First-principles data

Compound & Symmetry & Method & Mean interatomic distance between rubidium and its 20 nearest neighbouring atoms [Å] & Mean interatomic distance between potassium and its 20 nearest neighbouring atoms [Å] \\
\hline
KRbMg3GeP4 & P2 & r²SCAN & 3.964 & 3.965 \\